Crystal & Symmetry & System & Functional & Remark & Result \\
\hline
amorphous MgAl2O4 & - & reaction Mg-O + H2O → Mg-OH + H-O of one molecule with one Mg-O bond, at one 2.14 Å bond picked for a low product, with the attacked Mg bonded to 5 O, and the leaving O to 2 Al and 2 Mg at angles of 106°, 116° and 130° to the bond & r²SCAN on r²SCAN+rVV10 geometries & barely checked against measurements; a learned potential made the glass; other bonds change too; probably about 0.2 eV too low, to judge by coupled cluster on molecules; the search is unsure in glasses with a metal & barrier height from the molecule's lowest-energy configuration adjacent to the bond 0.46 eV \\
BF3 adsorbed on bare TiN(111), ending in Ti & - & coverage 1.08 per nm², intact & vdW-DF2 & the same calculation in r2SCAN+rVV10 missed its lab check & adsorption energy E_ads (negative = exothermic) -1.38 eV \\
the reaction CHCHCHCHC* + O* → CHCCHCHC* + OH* on Ni(111) & - & - & r²SCAN+rVV10//rev-vdW-DF2 & the same calculation in rev-vdW-DF2 missed its lab check; a much lower path may exist & Ea relative to separately adsorbed reactants 1.71 eV \\
reaction RuO4* → RuO3* + O* on Al-terminated RuAl(100) precovered with 4.7 C2H5 per nm² & - & simulation cell of 1.07 nm² in the surface plane & rev-vdW-DF2 & this method missed its lab check on clean surfaces' barriers; the layer rearranges into a higher form than its reference, and a lower one may exist; only an estimate, as no saddle converged & intrinsic activation energy of the surface step, from the adsorbed reactant 0.20 eV; transition-state energy relative to the gas-phase reactant -6.01 eV; ΔEa,app (covered − clean), with gas-phase reference states 1.12 eV \\
4H-silicon carbide & - & V_Si-P_C complex, C at the h site, Si at the k site, total moment 1 μB for q = -2 and 0 μB for q = -3, metastable geometry for q = -3 & HISS & the same atoms are lower as another defect; such barriers missed their lab check, and real ones can be far lower & classical electron trapping barrier from configuration-coordinate potential energy curves, defect charge -2 before capture 0.02 eV; activation barrier for capture of an electron at charge -2, Marcus model 0.02 eV \\
Cl-doped amorphous Ga-Zn-O (one Cl_O, Ga:Zn = 2:1) & - & O site originally coordinated by two Ga (1.84, 1.88 Å) and one Zn (1.96 Å), Fermi level at the CBM, referenced to ½Cl2 and ½O2 & DD-PBE0 & a learned potential made the glass; not checked against measurements; one site in one model & formation energy in charge state +1 2.90 eV \\
unsupported (001) nanosheet comprising 8 cationic layers of orthorhombic Pca21-ZrO2 & - & polar c axis, 2 O replaced by 2 F apiece on each surface per 27 Å² cell, faces labeled by the as-cut polarization & one-shot HSE06 on r²SCAN+rVV10 orbitals and geometries & not checked against measurements & bulk energy of the parent phase with respect to monoclinic P21/c bulk 62.4 meV per cation \\
a shorted capacitor of polar (Pca21) Hf0.5Zr0.5O2 (111) between Ru(0001) electrodes & - & 6 cation planes thick, ordered alloy, hcp Ru strained to fit the film, abrupt single-domain model, polarization counted from cubic fluorite, with 1/2 O removed for each outermost cation at its top interface, polarized away from the top interface & LDA on r²SCAN+rVV10 geometries & not checked against measurements & Φn(top interface) − Φn(stoichiometric top interface) -0.20 eV \\
SiO2(101) (α-cristobalite, single SiOH: 4.9 nm⁻²) & - & C atom (in C9H21HfO3; bonded to H, O and 2 C; one of 3 alike) of the adsorbed product of the step O-H* + Hf(OiPr)4 → O-Hf(OiPr)3* + iPrOH, areal coverage of 0.61 per square nanometer & r²SCAN ΔSCF on r²SCAN+rVV10 geometries & not checked against measurements; the product may have lower forms & core-level C 1s binding-energy shift (relative to C bonded to H, O and 2 C in gaseous Hf(OiPr)4) 0.11 eV; initial-state part of the C 1s shift (relative to C bonded to H, O and 2 C in gaseous Hf(OiPr)4) 0.60 eV; final-state (screening) part of the C 1s shift (relative to C bonded to H, O and 2 C in gaseous Hf(OiPr)4) -0.49 eV \\
CsCl-type NiAl(110) / 4 atomic planes of bcc W(110) / CsCl-type NiAl(110) junction & - & bottom-to-top order, 4:6:4 commensurate interface supercell (surface cells per layer), max. strain 2.9%, layer-to-layer twist of close-packed rows 16°, then 16° & DFT-r2SCAN & this method missed its lab check; an idealized interface & W_adh between W and the upper NiAl slab 4.06 J/m² \\
m-hafnium oxide & - & point defect C_O, net charge +3, electron spin 1/2, host O site with 3 bonds to Hf averaging 2.08 Å, symmetry close to C1 & PBEsol on HSE06 geometries & - & total spin population on the C atoms 0.49 electrons; total spin population on the Hf atoms 0.18 electrons; total spin population on the O atoms 0.33 electrons \\
Si(100)-(2×1) with one Si–OH and one Si–H per dimer and all Si–OH sites along the same edge of the row & - & HfCl4 adsorbed, lateral cell area: 1.18 nm² & r²SCAN+rVV10 & - & closest approach of the molecule's Hf to any surface O atom 2.37 Å; closest approach of the molecule's Cl to any surface H atom 2.44 Å; largest Hf-Cl bond stretch on adsorption 5 % \\
gaseous WO2(NEtMe)2 & - & name: bis(ethylmethylamido)dioxotungsten & binary-encounter-Bethe (BEB) theory on Hartree-Fock orbitals with an ωB97M-V threshold & not checked against measurements; Hartree-Fock's electronic state may differ from DFT's & rate coefficient for ionization by electron impact (Maxwell–Boltzmann distribution, k_BT_e = 2 eV) 4.7e-16 m³/s; rate coefficient for ionization by electron impact (Maxwell–Boltzmann distribution, k_BT_e = 3 eV) 3.7e-15 m³/s; rate coefficient for ionization by electron impact (Maxwell–Boltzmann distribution, k_BT_e = 5 eV) 2.6e-14 m³/s; rate coefficient for ionization by electron impact (Maxwell–Boltzmann distribution, k_BT_e = 10 eV) 1.5e-13 m³/s \\
reaction Ta((CH3)3CN)(N(CH3)2)3* → Ta((CH3)3CN)(CH3NCH2)(N(CH3)2)2* + H* on N-terminated ε-TaN(10-11) & - & - & harmonic transition-state theory on r²SCAN+rVV10//rev-vdW-DF2 & the same calculation in rev-vdW-DF2 missed its lab check on barriers & log10 k_fwd (s⁻¹) at 200 °C 11.9; log10 k_fwd (s⁻¹) at 300 °C 12.1; log10 k_fwd (s⁻¹) at 400 °C 12.3; log10 of the backward rate constant in site⁻¹ s⁻¹ at 300 °C and unit coverages 1.4; log10 of the reaction probability per gas-surface collision at 300 °C 0.0 \\
clean MgO(100) & - & surface O atom (bonded to 5 Mg, and to O of the adsorbate; 0.1 Å below the adsorbate-free surface's top heavy atom) beside adsorbed atomic O, areal coverage of 0.71 per square nanometer & PBEsol ΔSCF on r²SCAN+rVV10 geometries & less sure, as electrons probably drifted into a level that the hole pulls down & O 1s binding energy (referenced to the vacuum level of the adsorbate-free surface, calibrated to one measured line) 536.41 eV; ΔEB(O 1s) relative to the substrate line 2.37 eV \\
intermetallic HfIrSn & P-62m, hexagonal & r²SCAN geometry & DFT-r2SCAN & - & average Fermi velocity 6.60 ×10⁵ m/s \\
gaseous MoSF4 & - & name: tetrafluorosulfidomolybdenum & ωB97M-V//ωB97X-D3(BJ) & not checked against measurements; unsure, as CCSD(T) disagrees & adiabatic ionization potential with rearrangement of the cation 10.82 eV \\
aqueous half-reaction [MoF(OH)3(H2O)2] + H⁺ + e⁻ ⇌ [MoF(OH)2(H2O)3] & - & - & PBE0-D3(BJ)/SMD//B3LYP-D4 with no outer waters & the same calculation in ωB97M-V/SMD missed its lab check; the method's mean absolute error on like measurements is 0.38 V & standard electrode potential vs SHE -0.37 V \\
isolated system of one neutral chromium atom and one neutral lead atom & - & head-on impact, CM-frame energies, lowest electronic state obtained & scalar-relativistic MP2 & not checked against measurements; less sure, as one determinant describes the pair poorly & r_min(E = 3000 eV) 0.4732 Å \\
conversion of surface-bound N2H4 to surface-bound NH2NH and one H adatom on Rh(111) with acac preadsorbed at an areal density of 1.3 nm⁻² & - & 1.57 nm² cell, acac: acetylacetonate & optB88-vdW//rev-vdW-DF2 & the same calculation in rev-vdW-DF2 missed its lab check on clean surfaces' barriers; any barrier to entering the layer is left out & transition-state energy relative to the gas-phase reactant -0.80 eV \\
a vacancy of Se beside a vacancy of Se across the layer in free-standing monolayer 1T-ZrSe2 & - & - & rev-vdW-DF2 & a shallow level, mostly set by the cell's size; depends on the cell's size; an unsure charge correction; its spin or shape changed in this method; such values missed their lab check & (2+/1+) charge transition level above the VBM 0.08 eV; (2+/1+) charge transition level below the CBM 0.38 eV; charge-state transition energy E(+2/+1) on the absolute vacuum scale -5.69 eV \\
O vacancy with added H near the amorphous Al2O3/amorphous In3GaZn2O8 interface & - & 2.6 angstroms inside the In3GaZn2O8 (amorphous) from interface 1 & DFT-r2SCAN & one site in one model; one charge is only metastable; the glass itself may hold the carrier; the passivant doesn't stay bonded at the defect; includes a wider rearrangement of the stack; its depth differs with its charge; the same calculation in HSE06 missed its lab check & +3/+1 trap level above the valence band edge of amorphous In3GaZn2O8 1.41 eV \\
Ta (tantalum) & Im-3m, cubic & compressive loading in the [110] direction, uniaxial stress state & DFT-r2SCAN & - & transverse strain along [001] at 0.8% compressive strain 0.4 %; transverse strain along [001] at 2% compressive strain 1.0 %; transverse strain along [001] at 4% compressive strain 2.1 %; transverse strain along [001] at 6% compressive strain 3.2 %; transverse strain along [001] at 8% compressive strain 4.5 %; transverse strain along [001] at 10% compressive strain 6.4 % \\
a-HfO2-coated a-In3GaZn2O8 & - & Hf atom (bonded to 6 O at 1.98 to 2.51 Å; 2.5 Å from the defect's centre; 2.5 Å into the amorphous HfO2 from the interface) at interstitial H (charge +1; 0.2 Å into the amorphous HfO2 from the interface) in a stack & DFT-HSE06 & one small model of the interface & ground-state intrinsic atomic orbital charge q_IAO of Hf 1.61 e \\
sinoite (disilicon dinitride oxide) & - & H_i-F_O complex, charge -2, C1 symmetry, local vibrational mode: the only one, mainly a stretch of Si-H & DFT-r2SCAN & the structure may be metastable in r2SCAN & harmonic frequency ω 1792 cm^-1; wavenumber ν̃ in the harmonic approximation for ²H on the defect's H site 1286 cm^-1 \\
amorphous In-Zn oxide (In:Zn = 1:2) & - & Zn atom (bonded to 4 O; 3.85 Å from the defect) at an O vacancy (charge 0; the missing O was bonded to 1 In and 3 Zn; nearest metals In at 1.3 Å, Zn at 1.7 Å, Zn at 2.4 Å, Zn at 2.6 Å and Zn at 3.5 Å) & HSE06 on r²SCAN geometries & such values missed their lab check; a learned potential made the glass & QCC C_Q for Zn-67 -21.7 MHz \\
Mo (molybdenum) & Im-3m, cubic & Re solute substituting for Mo at the edge dislocation with Burgers vector 1/2⟨111⟩, b = 1/2⟨111⟩, line direction ⟨112⟩, slip plane (110), defect spacing of 7.7 Å along the line & DFT-PBEsol & - & shortest interatomic distance to Re in the bulk crystal 2.71 Å; Löwdin charge of Re in the bulk 0.18 e \\
gas-phase dissociative electron attachment e⁻ + SnMe(NH2)2 → SnMe(NH2) + NH2⁻ & - & - & r²SCAN-D4//ωB97X-D3(BJ) & not checked against measurements & reaction threshold energy from thermochemistry at 0 K 1.10 eV \\
Zn-doped wurtzite AlN with 18.8% cation substitution and compensating N vacancies on 6.25% of N sites & - & no applied stress, one SQS realization with cell contents Al39Zn9N45, uniformly poled (one domain) & DFT-PBEsol & not checked against measurements & piezoelectric tensor component e33 1.44 C m⁻²; piezoelectric tensor component e31 -0.51 C m⁻²; piezoelectric tensor component e15 -0.31 C m⁻²; e31,f -1.01 C m⁻² \\
H/Ru(0001) (1 ML, fcc hollow) & - & N atom (bonded to O, and to 3 Ru of the surface) of intact adsorbed NO, areal coverage of 0.99 per square nanometer & RPBE ΔSCF on r²SCAN+rVV10 geometries & a bond of the surface opens & N 1s XPS peak position on a Fermi-referenced binding-energy scale calibrated with one measured line 399.93 eV \\
GaP (gallium phosphide) & - & point defect H_P, relaxed off-site H configuration, +2 charge state & DFT-r2SCAN & - & off-centre shift of hydrogen relative to the lattice site 0.65 Å \\
AlEt3 adsorbed on β-Si3N4(0001) with 6.0 F and 6.0 NH per nm² & - & coverage 0.67 per nm², reacted: split into AlC4H10F (with F from the surface, on F) and C2H5 (on Si), 1 Al-C bond opened & ωB97M-V//r²SCAN+rVV10 & not checked against measurements; counts from the monomer, though the vapour can be largely dimers; other products may be lower & ΔE_ads, reactive, from the gas phase (exothermic < 0) -1.35 eV \\